r2SCAN meta-GGA predicts that Al-site S at the symmetric tilt grain boundary with (112) boundary plane and [11̄0] tilt axis in θ-CuAl₂ (most favorable segregation site, 1 solute per 0.83 nm²) has a solute-to-nearest-Al distance for the S solute of 2.24 Å, a solute-to-nearest-Cu distance for the S solute of 2.46 Å and a V_Vor(S solute) of 16.0 Å3.